Calculated properties

With PBEsol, we obtain for the Fe solute atom at the (111) surface of Pt (space group Fm-3m) (unreconstructed stepped (332) surface, 12.8 Å wide terraces, close-packed B steps with triangular microfacets, one step-edge Pt replaced by Fe every 8.3 Å along the edge) (remark: converged only to about 0.04 eV) a work function minus that of the bare surface of -0.01 eV.
Calculations on the Sb solute atom at the (110) surface of Mo (space group Im-3m) ((5 4 -1) vicinal slab, no reconstruction, steps ∥ [1-11], terraces 11.5 Å across, 1 Sb/8.1 Å of step, Sb-for-Mo substitution in the surface layer at the step foot) with PBEsol (remark: the guest largely left this site as it relaxed; converged only to about 0.04 eV) yield a work function minus that of the bare surface of 0.05 eV.
With PBEsol, we obtain for the solute Sn on the (111) surface of Rh (space group Fm-3m) (unreconstructed, with the B step (close-packed, with a triangular microfacet), on the vicinal (332) surface with terraces 12.3 Å wide, one Sn per 8.0 Å of step, with Sn as an adatom on the terrace, in an hcp hollow) (remark: converged only to about 0.04 eV) a work function minus that of the bare surface of -0.18 eV.
Calculations on the Cu solute atom at the (111) surface of Al (space group Fm-3m) (hcp-site copper adatoms on the 13.1 Å wide terraces of non-reconstructed vicinal (332), spaced 8.5 Å apart parallel to the close-packed B step with triangular microfacets) with PBEsol (remark: converged only to about 0.04 eV) yield a work function minus that of the bare surface of -0.06 eV.
Calculations on the Ag solute atom at the (111) surface of Ir (space group Fm-3m) (unreconstructed stepped (332) surface, 12.5 Å wide terraces, close-packed B steps with triangular microfacets, one step-edge Ir replaced by Ag every 8.1 Å along the edge) with PBEsol (remark: converged only to about 0.04 eV) yield a work function minus that of the bare surface of -0.07 eV.